Simulation summary

Ag₂AuSn (I4̄m2, #119) was studied in MACE-MPA-0 (machine-learned potential), where its formation enthalpy equals -0.06 eV atom⁻¹.

A neutral Ba interstitial in Ba2Rh5Ge4 (Fmmm) (33-atom cell) was studied in HSE, where its DOS within ~0.4 eV of EF equals 0.258 states/eV per atom.

A (010) film of BiPd₄Pt (about 8 Å thick (on the ordered crystal's own axes)) was studied in r²SCAN, where its DOS within ~0.2 eV of EF equals 0.853 states/eV per atom.

Within optB88-vdW, Si substituting for Al (next to 1 Ni and 7 Ru) in Ru6NiAl7 (R-3) (1 in 14) is found to have a DOS within ~0.4 eV of EF of 0.618 states/eV per atom.

Within r²SCAN, the (001) surface of AgCeSi₂ (Cmcm, #63) (4.1 Å film) is found to have a total magnetic moment per atom of 0.24 μ_B/atom.

Within HSE, Ir substituting for Hf in HfSiO4 (I41/amd) (1 in 8) is found to have a unit-cell parameter a of 6.549 Å, a unit-cell parameter c of 6.022 Å and a relative change in volume per atom of -0.232 %.

Within LDA, phosphorus-site silicon (Si(P)) in H₂KO₂P (C2/c, #15) (1 in 4) is found to have a total magnetization of the cell of 1 μB and a largest single-site spin moment (m_max) of 0.189 μB.

Within HISS, the (112̄0) surface of Co₂Fe₂NiPt (P3̄m1, #164) (8.1 Å film) is found to have a calculated band gap of 0.00 eV.